Simulation summary

With scalar-relativistic r2SCAN, we obtain for a pair of neutral Co and I atoms in vacuum (lowest electronic state found, spin-unrestricted) a ⟨S^2⟩ at 2.2 Å separation of 2.01.